When a (311) slab of LaOS [#64] (terminated by O2S over La4S2, from the bulk band edges) is calculated with HSE, the CBM depth below vacuum is 2.26 eV. When a (103) slab of Cu3Ba2O4Cl2 [#139] (terminated by half a plane of Cu over O2Cl) is calculated with r²SCAN, the surface energy σ is 0.59 J m-2. When In replacing Zn in AlZnAgF6 [#163] is calculated with HSE (remark: further charges may be stable), the transition level ε(+/-) measured from the VBM is 3.25 eV and the transition level ε(+/-) measured down from the CBM is 1.39 eV. We ran r²SCAN with HSE06 band edges on a H interstitial in barium orthovanadate [#166] (remark: further charges may be stable) and found that its transition level ε(+/0) measured from the VBM is 4.08 eV, its donor ionization energy (+/0) is 1.30 eV, its acceptor ionization energy (0/-) is 4.48 eV and its transition level ε(0/-) measured down from the CBM is 0.90 eV.